{"compound": "Ta3Co5", "space_group": "No. 65", "system": "-3.6% axial strain in the [010] direction", "method": "DFT-PBEsol", "density of states within about 0.2 eV of the Fermi level [states/eV per atom]": 0.922, "energy relative to the unstrained cell [meV/atom]": 11.40, "uniaxial stress, positive in tension [GPa]": -7.727}